Simulation summary

Crystal; Symmetry; System; Functional; Remark; Electron work function [eV]; experiment
gamma-CuTi-type AgTi; -; (100) surface, 7.2 Å film; PBEsol; -; 3.7; -
WGe2; I4/mmm; (100) surface, 5.0 Å film; PBEsol; -; 4.8; -
TaNiSi2; Pmn21; (100) surface, 4.1 Å film; rev-vdW-DF2; -; 4.6; -
FeNbSb half-Heusler; -; (110) surface, 16.8 Å film; r2SCAN; doubtful; 4.1; -
L12 Cu3Au; Pm-3m; (111) surface, 6.6 Å film; PBE; -; 4.8; -
Pb2Rh; I4/mcm; (101) surface, 4.5 Å film; PBE; -; 4.1; -
MoN; I4/mmm; (101) surface, 8.3 Å film; LDA; -; 4.7; MoN (phase not stated): work function = 5.33 eV (capacitor top electrode material)
Ag; -; (0001) film, about 7 Å thick, with Au for the outermost Ag; PBEsol+D3(BJ); doubtful; 5.2; -
ZrTiN2; P-6m2; (11-20) surface, 4.6 Å film; PBE; -; 3.5; -
MoPI; P63mc; sheet, 1 layer; PBE+D3(BJ); doubtful; 4.8; -
PtSSe; -; N substitutional on S in a sheet, 1 in 12; PBE; doubtful; 5.4; -
SnHfO4; Cmmm; (010) surface, 3.5 Å film; r2SCAN+rVV10; -; 5.9; -